Calculated properties

monosodium phosphoramidate (NaPO3NH3) [#173] by r2SCAN -> electron polaron coupling constant α 2.40, electron polaron binding energy 170 meV, polaron mass for electrons 0.82 m₀, valence-band Fröhlich constant 11.8, mean longitudinal optical phonon energy 68 meV
HgBeTe2 [I-42d] by HSE06+SOC -> undoped Seebeck coefficient at 900 K in the density-of-states scattering model 119 μV/K
SnTa3S6 [P63/mcm] by r2SCAN+SOC (remark: The undoped crystal's own electrons and holes change the coefficient by 10 μV/K or more up to 10²¹ per cm³ at 300 K, up to 10²¹ at 600 K and up to 10²¹ at 900 K, and the second set's often at heavier doping and lower temperature too. Those values hang on the overlap, and on giving electrons and holes the same relaxation time. r2SCAN can close a real gap. HSE06 gives these bands no gap) -> σ_a/τ (undoped, 300 K) 160 ×10¹⁸ per Ω m s, σ_a/τ (undoped, 600 K) 160 ×10¹⁸ per Ω m s, σ_a/τ (undoped, 900 K) 150 ×10¹⁸ per Ω m s, undoped electrical conductivity over relaxation time along the c axis at 300 K 6.3 ×10¹⁸ per Ω m s, undoped electrical conductivity over relaxation time along the c axis at 600 K 6.1 ×10¹⁸ per Ω m s, undoped electrical conductivity over relaxation time along the c axis at 900 K 6.0 ×10¹⁸ per Ω m s
BeCN2 [I-4m2], at 300 K by r2SCAN -> phonon thermal conductivity in the a direction inside one 100 nm grain 42 W/mK, phonon thermal conductivity in the b direction inside one 100 nm grain 42 W/mK, c-axis κ_ph within one 100 nm crystallite 30 W/mK
ordered Mg0.8Cd0.2S [#156] by r2SCAN -> stiffness matrix element C11 88.5 GPa, stiffness matrix element C12 49.9 GPa, stiffness matrix element C13 43.0 GPa, stiffness matrix element C33 89.6 GPa, stiffness matrix element C44 18.4 GPa, stiffness matrix element C14 -0.1 GPa
sodium oxide (Na2O) [#225] by r2SCAN -> electronic dielectric constant 2.85, vibrational part of the static dielectric constant 3.61, refractive index 1.69, optical birefringence 0.000, sub-bandgap reflectance 0.066, electronic part of the polarisability (α_el) 3.78 Å³ per formula unit
NiMnP2O7 [C2] by r2SCAN+U and HSE06 -> stiffness matrix element C44 84.9 GPa, stiffness matrix element C55 73.2 GPa, stiffness matrix element C66 30.2 GPa, stiffness matrix element C15 5.5 GPa, stiffness matrix element C25 25.3 GPa, stiffness matrix element C35 16.0 GPa
barium thiosilicate (Ba2SiS4) [#62], electrons in the conduction band by r2SCAN+SOC -> thermopower at 600 K for a doping level of 1e+18 cm⁻³ -632 μV/K, thermopower at 600 K for a doping level of 1e+19 cm⁻³ -434 μV/K, thermopower at 600 K for a doping level of 1e+20 cm⁻³ -239 μV/K, thermopower at 600 K for a doping level of 1e+21 cm⁻³ -80 μV/K